First-principles data

crystal & symmetry & system & theory & remark & Fermi contact term for ⁶⁹Ga [MHz] & ⁶⁹Ga anisotropic hyperfine parameter b (A∥ = a + 2b) [MHz] \\
\hline
wurtzite GaN & - & Rh$_{\mathrm{i}}$, charge +2, spin 1/2, about Cs symmetry, nucleus: Ga with 4 N at 1.82 to 2.07 Å and 1 Rh at 2.29 Å, 2.29 Å from the atom with the most spin & PBEsol on HSE06 geometries & the isotropic part lacks core polarization & -24.2 & 1.57 \\
beta-Ga2O3 & C2/m & Au on Ga's site, charge +1, spin 1/2, on the Ga site with 6 O at a mean 2.00 Å, about C1 symmetry, nucleus: Ga with 6 O at 1.91 to 2.19 Å, 3.17 Å from the atom with the most spin & DD-PBE0 on HSE06 geometries & the isotropic part lacks core polarization & -21.7 & 0.27 \\